DFT results

| Crystal | System | Functional | Remark | ω_harm [cm⁻¹] |
|---|---|---|---|---|
| (101)-oriented alpha-cristobalite SiO2 with 4.9 Q3 Si-OH surface sites per nm² | band of the symmetric Al-C stretch of CH3 bonded to Al (the lower in wavenumber of 2 such; one mode per cell) at the reacting site after the step O-SiMe3* + Al2Me6 → O-Al2Me5* + SiMe4 (earlier: SiMe3(NMe2) binds at O-H and loses NMe2 as HNMe2), A_cell = 1.6 nm² | DFT-PBEsol | such values missed their lab check in r2SCAN+rVV10; the product may have lower forms; less sure, as it couples to atoms that were held | 534 |